{"compound": "InSnBr3", "space_group": "R3c", "method": "DD-r²SCANH with spin-orbit coupling", "minimum direct energy gap less the fundamental gap with the dielectric-dependent hybrid DD-r²SCANH [eV]": 0.00}
{"compound": "AlGeSe", "space_group": "R-3m", "method": "DD-r²SCANH with spin-orbit coupling", "minimum direct energy gap less the fundamental gap with the dielectric-dependent hybrid DD-r²SCANH [eV]": 0.02}
{"compound": "tetragonal TlInSe2", "space_group": "I4/mcm", "method": "DD-r²SCANH with spin-orbit coupling", "minimum direct energy gap less the fundamental gap with the dielectric-dependent hybrid DD-r²SCANH [eV]": 0.00}
{"compound": "CdAl4Sb4S", "space_group": "R3m", "method": "DD-r²SCANH with spin-orbit coupling", "minimum direct energy gap less the fundamental gap with the dielectric-dependent hybrid DD-r²SCANH [eV]": 0.00}
{"compound": "LiSmSe2", "space_group": "I41/amd", "method": "DD-r²SCANH", "remark": "4f levels left out", "minimum direct energy gap less the fundamental gap with the dielectric-dependent hybrid DD-r²SCANH [eV]": 0.00}
{"compound": "Sr2GaSbO6", "space_group": "I4/m", "method": "DD-r²SCANH with spin-orbit coupling", "minimum direct energy gap less the fundamental gap with the dielectric-dependent hybrid DD-r²SCANH [eV]": 0.00}
{"compound": "Cs2Sn2Se5", "space_group": "C2/c", "method": "DD-r²SCANH with spin-orbit coupling", "minimum direct energy gap less the fundamental gap with the dielectric-dependent hybrid DD-r²SCANH [eV]": 0.10}
{"compound": "La3GaO6", "space_group": "Cmc21", "method": "DD-r²SCANH with spin-orbit coupling", "minimum direct energy gap less the fundamental gap with the dielectric-dependent hybrid DD-r²SCANH [eV]": 0.13}